Calculations on As on N's site next to Mn on Ga's site in wurtzite GaN (P63mc) with HSE (remark: shallow levels aren't counted) yield a q_max (most positive stable charge) of 2 e and a most negative stable charge state of -1 e.

Calculations on a N-on-C substitution next to a B-on-C substitution in 3C-silicon carbide (F-43m) with HSE (remark: shallow levels aren't counted) yield a q_max (most positive stable charge) of 1 e and a most negative stable charge state of 0 e.